First-principles data

tetragonal TiNb2 [I4/mmm, #139], Zr_Ti center, 1 of 9 replaced / r2SCAN+SOC / electronic density of states near the Fermi level (within about 0.4 eV) 1.496 states/eV per atom
monoclinic ScAu5 [C2/m, #12] / PBEsol / calculated Eg 0.00 eV